calcite-type FeBO3 (R-3c), -1% uniaxial strain along [0001] / SevenNet-0 (machine-learned potential) / energy relative to the unstrained structure: 0.440 meV/atom / uniaxial stress (tension positive): -1.513 GPa
TCNE (No. 221) / r2SCAN+D3(BJ) / ρ_calc: 3.284 g cm⁻³ / mean NN distance: 1.426 Å / lattice parameter a: 5.060 Å / shortest interatomic distance involving C: 1.426 Å
tin tetrafluoride (No. 15), at a pressure of 4 GPa / HISS / calculated Eg: 6.8 eV
PbBi2HfO6 (R3) / PBEsol / total (electronic + ionic) dielectric constant: 43
V3Al2C2N3 (R3m), -1% biaxial strain in the (10-10) plane / PBEsol / volume: 8 Å³/atom
PtSi4 (Ccce) / PBEsol / volume: 15 Å³/atom
MgFePdPt (No. 25) / PBEsol / volume: 14 Å³/atom
Ca4Co3Ir3Pb2 (No. 166) / LAK / N(E) within ~0.4 eV of EF: 0.597 states/eV per atom / near-EF spin polarization: -33.78 % / largest on-site spin moment: 1.951 μB
VCu8 (I4/mmm), +1.5% uniaxial strain along [001] / r2SCAN (remark: not the ground state) / N(E) within ~0.2 eV of EF: 0.445 states/eV per atom / near-EF spin polarization: 21.42 % / largest on-site spin moment: 2.115 μB / energy relative to the unstrained structure: 0.701 meV/atom / uniaxial stress (tension positive): 1.405 GPa
Pt2Zr2O (No. 123) / SCAN (remark: doubtful: it includes the strain energy of another functional's geometry) / ΔHf: -1.3 eV atom⁻¹
Mg2ZrTiN4 (No. 10) / AM05 (remark: doubtful: it includes the strain energy of another functional's geometry) / ΔHf: -1.6 eV atom⁻¹
NbMoSn2S8 (No. 12) / MACE-MPA-0 (machine-learned potential) / volume: 22 Å³/atom
SrGeS2 (P4/mmm) / GAM / ΔHf: -0.9 eV atom⁻¹
Hf3Pt (Pm-3n) / RPA@PBEsol (remark: doubtful: it includes the strain energy of another functional's geometry) / ΔHf: -0.5 eV atom⁻¹
La4IrSeS2 (P2/m) / PET-OMAD-S (machine-learned potential) / lowest zone-centre optic mode frequency (negative when imaginary): 50.03 cm-1
Ti2TaRh (No. 40) / SevenNet-0 (machine-learned potential) / ΔHf: -0.4 eV atom⁻¹
Cs2Rb2Cu2PAs (No. 6) / LDA / calculated min. direct gap: 0.839 eV
anatase (titania), (001)-plane biaxial strain: +2%, cell clamped out of plane / GFN1-xTB (tight binding) / energy relative to the unstrained structure: 8.599 meV/atom / avg. in-plane stress (+ = tension): 6.357 GPa
CuPtPd4Au2 (No. 139) / r2SCAN / volume: 15 Å³/atom
Ga5N2PAs2 (R3m) / mBEEF / N(E) within ~0.2 eV of EF: 0.056 states/eV per atom
Hf3RhMn2Al3 (No. 189) / r2SCAN / ρ_calc: 9.093 g cm⁻³ / mean NN distance: 2.637 Å / lattice parameter a: 6.956 Å / c: 3.614 Å / average of the 9 shortest interatomic distances from the Mn site: 2.730 Å
ScCoC (No. 131), AFM stacking of FM (100) layers / WC (remark: doubtful) / magnetization M: 0.0 μB/atom
PtNi2Ge4 (R-3m) / r2SCAN / lattice parameter a: 3.817 Å / c: 25.40 Å / ρ_calc: 9.372 g cm⁻³ / mean NN distance: 2.444 Å
C14H8AuBi6O2 (No. 2), at a pressure of 3 GPa / rVV10 / ρ_calc: 6.529 g cm⁻³ / mean NN distance: 1.486 Å / average distance from the Bi site to its first coordination shell: 2.277 Å
Sr2HgGe (No. 225) / LDA / volume: 28 Å³/atom
Cd2TiO4 (No. 95) / HSE06 / calculated Eg: 3.4 eV
scheelite lutetium orthovanadate, +3% strain along [110], no Poisson relaxation / PBEsol / calculated min. direct gap: 2.402 eV; vs experimental value: unstrained LuVO4 (I41/amd): band gap = 3.8 eV (single crystal)
Fe8PtNi (No. 156) / EAM (force field) / c44: 34.76 GPa / Voigt-Reuss-Hill Poisson ratio ν_VRH: 0.374 / aggregate compressional wave velocity VP: 4.102 km/s / vt (polycrystal): 1.839 km/s / ΘD (elastic): 270.0 K
chromium monoxide (No. 131), biaxial ε∥ = -2.4%, (001) plane / PBEsol / magnetization M: 0.0 μB/atom
C2H10N2Te5 (No. 18) / LDA (remark: doubtful: it includes the strain energy of another functional's geometry) / ΔHf: 0.0 eV atom⁻¹
C5H4N2Se2 (No. 11) / LDA (remark: doubtful: it includes the strain energy of another functional's geometry) / ΔHf: 0.1 eV atom⁻¹
CaScMg4Cu4 (No. 2) / MS-PBEl / N(E) within ~0.2 eV of EF: 0.544 states/eV per atom